Simulation summary

Calculations on Cs2Rb2Na4Se3S in I4mm with r²SCAN yield a volume per atom of 31.6 Å3/atom.
With PET-OMat-S+D3(BJ) (machine-learned potential), we obtain for Bi2STeI2 in Pm a volume per atom of 35.4 Å3/atom.
With r²SCAN, we obtain for Al3GaC3 in Pm a volume per atom of 11.6 Å3/atom.
With r²SCAN, we obtain for BaSrMg4Ti4O14 in Cm a volume per atom of 11.5 Å3/atom.
Calculations on Cd3HgO4 in Pmn21 with r2SCAN+D3(BJ)-ATM yield a volume per atom of 16.4 Å3/atom.
With PBEsol, we obtain for FrRbK2Br2Cl2 in P2/m a volume per atom of 37.4 Å3/atom.
Calculations on Li5CuO4 in C2/m with HSE06 yield a volume per atom of 9.4 Å3/atom.
With HSE06, we obtain for GaAl2AsSb2 in Cm a volume per atom of 26.9 Å3/atom.
Calculations on Pd4AgHg2 in Immm with r²SCAN yield a volume per atom of 16.7 Å3/atom.
With SevenNet-l3i5 (machine-learned potential), we obtain for Ni2AuZn in P4/mmm a volume per atom of 13.5 Å3/atom.
Calculations on BaLa3Mg10Si6 in I4mm with MACE-MPA-0 (machine-learned potential) yield a volume per atom of 23.5 Å3/atom.
With r²SCAN, we obtain for NbW2Ge2Si4 in I4mm a volume per atom of 14.3 Å3/atom.
Calculations on SrTl2S2 in R-3m with r2SCAN+rVV10+SOC yield a volume per atom of 28.7 Å3/atom.
With SevenNet-0 (machine-learned potential), we obtain for Co2CuAg3Al4 in Amm2 a volume per atom of 15.0 Å3/atom.
Calculations on AlBPSb in P3m1 with HSE06 yield a volume per atom of 19.3 Å3/atom.
Calculations on BaSrLaFeO6 in F-43m with PBEsol (remark: not the ground state) yield a volume per atom of 14.2 Å3/atom.